| Compound | Symmetry | Theory | Remark | ΔHf [eV/atom] |
|---|---|---|---|---|
| CuAuLi8 | I41/a | WC | doubtful: it includes the strain energy of another functional's geometry | -0.12 |